DFT results

At the LAK on r2SCAN geometries level, a Ga atom (bonded to 6 O; 3.46 Å from the defect) at an O vacancy holding one H (charge -1; as H on metal; the missing O was bonded to 3 Ga; nearest metals Ga at 1.5 Å, Ga at 1.7 Å, Ga at 2.0 Å, Ga at 3.1 Å and Ga at 3.3 Å) in Ga$_{2}$O$_{3}$ (amorphous) (remark: such values missed their lab check; a learned potential made the glass; metals trap two of the electrons) shows a quadrupole interaction constant C_Q of the ⁷¹Ga nucleus of -13.1 MHz.